First-principles data

We ran rev-vdW-DF2 on the reaction Mo(C6H6)2* + O* → Mo(cyclo[CCHCHCHCHCH])(C6H6)* + OH* on Mo(110) precovered with 9.1 O per nm² (1.75 nm² cell) (remark: this method missed its lab check on clean surfaces' barriers; the barrier may be far too high, as the path may not begin at the reactant's lowest pose; the clean surface's cell may differ in width) and found that its transition-state destabilisation relative to the clean surface, both energies referenced to the gas (positive = less stable) is 1.19 eV.
We ran optB88-vdW//rev-vdW-DF2 on the reaction RuCp2* → Ru(Cp)* + (Cp)* on Ru(0001) precovered with 5.0 O per nm² (1.59 nm² cell) (remark: the same calculation in rev-vdW-DF2 missed its lab check on clean surfaces' barriers; DFT didn't follow the whole path; the clean surface's value is doubtful) and found that its transition-state destabilisation relative to the clean surface, both energies referenced to the gas (positive = less stable) is 0.23 eV.